PBEsol gives Sr₂IrSnN₂ (space group Pmmm, #47) a formation enthalpy of -0.5 eV per atom. r2SCAN+D3(BJ)-ATM predicts that ordered Mg₀.₂Zn₀.₈Se (space group I4̄, #82) has a formation enthalpy of -1.0 eV per atom. r2SCAN predicts that NbAg₂ (space group P6/mmm, #191) has a DOS near EF (about ±0.4 eV) of 0.356 states/eV per atom and a Γ-point frequency of the computational cell's topmost phonon branch of 216.8 1/cm. HSE06 predicts that BaMgPd₂Zn₂ (space group P3̄m1, #164) ((112̄0) plane strained biaxially by -0.5%) (remark: without LO-TO splitting) has a highest phonon wavenumber at q = 0 (without LO–TO splitting) of 234 1/cm. PET-OMat-S (machine-learned potential) gives MgIrCu₂ (space group P4/mmm, #123) (remark: without LO-TO splitting) a highest phonon wavenumber at q = 0 (without LO–TO splitting) of 320 1/cm. PET-OMat-S+D3(BJ) (machine-learned potential) predicts that CsAgHgSe₂ (space group I4̄m2, #119) has an elastic constant C44 of 4.71 GPa, a Poisson's ratio from the Hill-averaged bulk and shear moduli of 0.360, a polycrystalline P-wave velocity of 2.327 km s⁻¹, a vt (polycrystal) of 1.088 km s⁻¹ and a Debye temperature ΘD from the average sound velocity of 119.5 K. BEEF-vdW predicts that Rb₂MgO₂ (space group Ibam, #72) has a formation enthalpy of -1.7 eV per atom. r2SCAN gives IrRhZnGa (space group F4̄3m, #216) ((110) plane strained biaxially by -1.5%) (remark: without LO-TO splitting) a highest phonon wavenumber at q = 0 (without LO–TO splitting) of 240 1/cm.